formula; space group; system; method; remark; result
HfNH; F-43m, cubic; (110) face, 5.2 Å film; HSE06; -; calculated lowest direct band-gap energy E_dir 2.194 eV
Fe8N; I4/mmm; -; PBEsol; doubtful; near-Fermi-level density of states (DOS, window half-width ≈ 0.4 eV) 0.829 states/eV per atom